DFT results

Crystal, Symmetry, System, Method, Remark, Result
AuIrLa3, "Cmcm, no. 63", "neutral vacancy on the Ir sublattice, 30-atom cell", optB88-vdW, -, N(E) within ~0.4 eV of EF 1.127 states/eV per atom
ZnTlCl3, "C2/m, no. 12", -, GGA-PBEsol, -, bulk modulus B0 14 GPa
BiGa4In, "P6/mmm, no. 191", -, WC, doubtful, N(E) within ~0.2 eV of EF 0.338 states/eV per atom
Co5Ta4, "I4/mmm, no. 139", "(100)-oriented surface, 4.0 Å film", MVS, doubtful, work function φ 3.67 eV
MnMg3O4, "Pmmm, no. 47", "F substituting for O (site 1 of 3), 1 in 16", r²SCAN, -, unit cell dimension a 3.017 Å; unit cell dimension b 4.291 Å; lattice parameter c 6.112 Å; mean distance between the dopant and its 6 nearest neighbours 2.237 Å; ΔV/V (per-atom volumes) 2.330 %
Sr2NiPt5Ga8, I4/mmm, close pair, HSE, doubtful, N(E) within ~0.4 eV of EF 0.333 states/eV per atom
Cu3AuPd2, "P4/mmm, no. 123", "Fe substituting for Pd, 1 in 8", r²SCAN, -, substitutional energy 1.02 eV
BaRh2GeP, I4mm, "(100) surface, 4.0 Å film", HSE, -, work function φ 4.09 eV
Al2CuO4 spinel, -, "S substituting for O, 1 in 16", HSE, doubtful, total magnetic moment per cell 2 μB; largest atomic spin magnetic moment 0.836 μB
AgCr2S4, "C2/m, no. 12", -, r²SCAN, -, total magnetic moment per atom 0.72 μB/atom
Bi2Ni, "Pa-3, no. 205", -, r²SCAN, -, unit cell dimension a 6.537 Å; density 11.33 g/cc; average nearest-neighbor distance ⟨dNN⟩ 2.692 Å; shortest interatomic distance d_min 2.692 Å
YSrF5, "C2/m, no. 12", -, HSE, -, calculated electronic band gap 8.49 eV
AlCo2U2, "P4/mbm, no. 127", "(100)-oriented surface, 10.5 Å film", GGA-PBEsol, -, total magnetic moment per atom 0.33 μB/atom
NbTa4Se4, "I4/m, no. 87", -, r²SCAN, -, ΔEf -0.57 eV atom⁻¹
ordered PbSe0.6Te0.4, "Immm, no. 71", "neutral vacancy on the Pb sublattice (site 3 of 3), 30-atom cell", optB86b-vdW, -, calculated largest energy gap near the Fermi level 0.627 eV; calculated highest occupied to lowest unoccupied eigenvalue gap 0.000 eV
Al3InP3As, "Pmm2, no. 25", "neutral interstitial As, 32-atom cell", r²SCAN, -, largest displacement of a host atom 2.358 Å
Al2CuNi2, "R3m, no. 160", -, r²SCAN, -, unit cell dimension a 2.670 Å; lattice parameter c 29.50 Å; density 6.427 g/cc; average nearest-neighbor distance ⟨dNN⟩ 2.470 Å; shortest interatomic distance d_min 2.449 Å
Zn8Hf, "I4/mmm, no. 139", "(110)-oriented surface, 11.7 Å film", GGA-PBEsol, -, N(E) within ~0.2 eV of EF 0.397 states/eV per atom
Al2MoTi3, "P-3m1, no. 164", "neutral Ti on the Mo site, 54-atom cell", BEEF-vdW, -, N(E) within ~0.4 eV of EF 0.678 states/eV per atom
BaAu2SnS4, C2221, "Bi substituting for Sn, 1 in 4", r2SCAN+D3(BJ), -, substitutional energy 1.40 eV
PdRbCsSe2, "Imm2, no. 44", "(010)-oriented surface, 7.6 Å film", r²SCAN, -, electron affinity 2.61 eV
CuPdYLa, "F-43m, no. 216", "Ag substituting for Cu, 1 in 8", r2SCAN+rVV10, -, N(E) within ~0.4 eV of EF 0.693 states/eV per atom
Al2Co3Nb, "P4/mmm, no. 123", -, r2SCAN+rVV10, -, cell volume per atom 12.0 Å3/atom
Cu3Ni3Ti2, "R32, no. 155", "(10-10)-oriented surface, 5.9 Å film", SOGGA, -, N(E) within ~0.2 eV of EF 0.835 states/eV per atom
Pd3Ge4, "R-3m, no. 166", "(11-20)-oriented surface, 5.9 Å film", DFT-LDA, -, N(E) within ~0.2 eV of EF 0.433 states/eV per atom
TaNaN2, "I-42d, no. 122", "(110)-oriented surface, 15.0 Å film", HISS, -, calculated electronic band gap 2.38 eV
Hf6CN, P-31c, "Zr substituting for Hf, 1 in 24", optB88-vdW, -, N(E) within ~0.4 eV of EF 0.715 states/eV per atom
SnCaF6, "Fm-3m, no. 225", "(001)-oriented surface, 4.2 Å film", WC, -, ionization energy 8.58 eV
HgCu2GeSSe3, "Cm, no. 8", "Zn substituting for Cu, 1 in 8", MACE-MPA-0 (machine-learned potential), -, substitutional energy -0.52 eV
Ta3Pt, Pm-3n, "Cu substituting for Pt, 1 in 8", r2SCAN+SOC, doubtful: it includes the strain energy of another functional's geometry, substitutional energy 2.12 eV
BeRbF3, "P2_12_12_1, no. 19", "(001)-oriented surface, 6.3 Å film", HSE, -, electron affinity 0.61 eV
ordered Mg0.25Zn0.75O, -, "(100)-oriented slab, about 11 Å thick, with Sn for the outermost Zn", HSE, -, calculated min. direct gap 2.843 eV